Calculated properties

Task: estimate the r²SCAN+rVV10 result for Ba2LaInSe5 (Cmc21).
Answer: density 5.52 g/cm^3, formation energy ΔE_cp relative to the most competing phases 3 meV/atom and cohesive energy (E_coh) 4.71 eV atom⁻¹

Q: What does r²SCAN+U give for tetragonal Ni2(PO4)F (I41/amd, no. 141)?
A: The density is 4.36 g/cm^3.

Task: estimate the r²SCAN result for L10 CoNi.
Answer: density 9.19 g/cm^3, cohesive energy (E_coh) 4.70 eV atom⁻¹ and density of states at the Fermi level 0.62 per eV per atom

Q: What does r²SCAN+rVV10 give for tetragonal germanium arsenide?
A: The density is 6.09 g/cm^3, the formation energy ΔE_cp relative to the most competing phases is 118 meV/atom, the cohesive energy (E_coh) is 3.50 eV atom⁻¹ and the density of states at the Fermi level is 0.23 per eV per atom.
Experiment gives it a density of 6.1 g/cm³ (tetragonal high-pressure phase (distorted NaCl), quenched, X-ray density).

Q: What does r²SCAN give for hexagonal manganese iron antimonide (Mn4FeSb4) (P-6m2, no. 187)?
A: The density is 7.07 g/cm^3, the formation energy ΔE_cp relative to the most competing phases is 86 meV/atom, the cohesive energy (E_coh) is 3.21 eV atom⁻¹ and the density of states at the Fermi level is 0.40 per eV per atom.

Q: What does r²SCAN+rVV10 give for Rb2CuTaS4 (Fddd)?
A: The density is 4.11 g/cm^3, the formation energy ΔE_cp relative to the most competing phases is -13 meV/atom and the cohesive energy (E_coh) is 4.58 eV atom⁻¹.

Q: What does r²SCAN give for hexagonal potassium thallium fluoride (KTlF4) (P-6, no. 174)?
A: The density is 6.49 g/cm^3, the formation energy ΔE_cp relative to the most competing phases is 47 meV/atom and the cohesive energy (E_coh) is 3.44 eV atom⁻¹.
Experiment gives KTlF4 (P31) a density of 5.65 g/cm³ (measured density).

Task: estimate the r²SCAN result for cubic CsMn(CN)3 (Fm-3m, no. 225).
Answer: density 2.98 g/cm^3, formation energy ΔE_cp relative to the most competing phases 95 meV/atom and cohesive energy (E_coh) 5.38 eV atom⁻¹

Q: What does r²SCAN give for hexagonal Hf3Co2RhSn3 intermetallic (P-62m, no. 189)?
A: The density is 11.49 g/cm^3, the formation energy ΔE_cp relative to the most competing phases is 30 meV/atom, the cohesive energy (E_coh) is 5.35 eV atom⁻¹ and the density of states at the Fermi level is 0.21 per eV per atom.

Q: What does r²SCAN+rVV10 give for tetragonal Cs2GeI4Br2 (I4/mmm, no. 139)?
A: The density is 4.77 g/cm^3, the formation energy ΔE_cp relative to the most competing phases is 33 meV/atom and the cohesive energy (E_coh) is 2.65 eV atom⁻¹.

Q: What does r²SCAN+rVV10 give for orthorhombic K3Ni2Br4Cl3 (Immm, no. 71)?
A: The density is 3.55 g/cm^3, the formation energy ΔE_cp relative to the most competing phases is 33 meV/atom and the cohesive energy (E_coh) is 3.34 eV atom⁻¹.

Task: estimate the r²SCAN result for orthorhombic zinc nickel iron oxide (ZnNi3Fe2O8) (Imm2, no. 44).
Answer: density 5.64 g/cm^3, formation energy ΔE_cp relative to the most competing phases 72 meV/atom, cohesive energy (E_coh) 4.75 eV atom⁻¹ and density of states at the Fermi level 0.35 per eV per atom

Task: estimate the r²SCAN+rVV10 result for monoclinic thallium gold selenide (TlAu3Se2) (P21/m, no. 11).
Answer: density 10.18 g/cm^3, formation energy ΔE_cp relative to the most competing phases 66 meV/atom and cohesive energy (E_coh) 3.35 eV atom⁻¹

Q: What does r²SCAN give for Ni8Zn5Sn3 (Pm-3m)?
A: The density is 9.22 g/cm^3, the formation energy ΔE_cp relative to the most competing phases is 65 meV/atom, the cohesive energy (E_coh) is 3.57 eV atom⁻¹ and the density of states at the Fermi level is 0.48 per eV per atom.

Q: What does r²SCAN give for Rb2TiF6 (P-3m1)?
A: The density is 3.84 g/cm^3, the formation energy ΔE_cp relative to the most competing phases is -71 meV/atom and the cohesive energy (E_coh) is 4.81 eV atom⁻¹.
In experiments on Rb2TiF6 (P-3m1), the density is 3.6 g/cm³.

Q: What does GGA-PBE give for orthorhombic cesium chromium selenide (Cs2CrSe2) (Cmcm, no. 63)?
A: The density is 4.24 g/cm^3, the formation energy ΔE_cp relative to the most competing phases is 104 meV/atom and the cohesive energy (E_coh) is 2.94 eV atom⁻¹.